homoepitaxial Ru adatom at the A step of Ru(0001) (square microfacet, W in every third edge site) by RPBE (remark: the same calculation in r2SCAN+rVV10 missed its lab check on barriers; the added element's arrangement is assumed) -> terrace migration energy for hopping, upper terrace 0.647 eV, E_d for hopping along the lower side of the step edge 1.242 eV, barrier for adatom descent by rolling over the step edge, from the upper-edge site 0.847 eV, ESB for a descending hop (descent transition state relative to terrace transition state) -0.029 eV, energy barrier for an adatom at the upper step edge to descend by exchange with a step-edge atom 0.670 eV, step-edge (Ehrlich–Schwoebel) barrier for interlayer exchange, descent saddle minus terrace saddle -0.206 eV